- WVO$_4$ [No. 2]: HSE06, on the structure from r2SCAN+U, of the electrons alone, at long wavelengths HSE06 refractive index 2.554, optical birefringence from the HSE06 hybrid functional 0.222
- TiMgCu$_2$O$_4$ [No. 10]: HSE06, on the structure from r2SCAN+U, of the electrons alone, at long wavelengths HSE06 refractive index 2.326, optical birefringence from the HSE06 hybrid functional 0.178